At the DFT-r2SCAN level, Y2BC3 [Imm2] shows a mean distance from C to its 3 nearest neighbours of 1.703 Å.